{"formula": "tetragonal NiRu2W", "sg": "I4/mmm", "xc": "r²SCAN+SOC", "mean density of states in a window of roughly ±0.2 eV centred on EF [states/eV per atom]": 1.028}
{"formula": "hexagonal SrKCO3F", "sg": "P-6m2", "xc": "MS2", "conduction-band effective mass [m_0]": 0.61}
{"formula": "Ga3AlN3As", "sg": "R3m", "xc": "PET-OMat-S (machine-learned potential)", "atomic volume [Å³ per atom]": 14}
{"formula": "tetragonal Al2Mg2Sr", "sg": "I4/mmm", "case": "constrained to the SrMg2In2 lattice", "xc": "HISS", "mean density of states in a window of roughly ±0.2 eV centred on EF [states/eV per atom]": 0.419}
{"formula": "trigonal ordered Hg0.25Zn0.75Se0.75Te0.25", "sg": "P3m1", "xc": "MN15-L", "hole effective mass mh* harmonically averaged over directions [m_0]": 0.260}
{"formula": "CuAu-I ordered In0.5Ga0.5As", "sg": "P-4m2", "case": "ε = +3% along [001], all other strain components zero", "xc": "DFT-r2SCAN", "strain energy [meV atom⁻¹]": 6.875, "uniaxial stress σ (positive in tension) [GPa]": 2.879}
{"formula": "trigonal MgSr2BaSi2O8", "sg": "P-3m1", "xc": "DFT-HSE06", "unit-cell edge length a [Å]": 5.502, "unit cell dimension c [Å]": 7.009, "crystallographic density Dx [g/cm^3]": 4.709, "mean nearest-neighbour distance [Å]": 1.849}
{"formula": "tetragonal Pt2Ta2Sr", "sg": "I4/mmm", "xc": "DFT-HSE06", "mean density of states in a window of roughly ±0.2 eV centred on EF [states/eV per atom]": 0.396}